Within DFT-r2SCAN, Sc3Ni4Al2 (space group C2/m, No. 12) is found to have a resistivity times mean free path along worst axis of 23.9 ×10⁻¹⁶ Ω m². WFe2B (space group Cmcm) was studied in DFT-r2SCAN, where its resistivity times mean free path along worst axis equals 27.2 ×10⁻¹⁶ Ω m².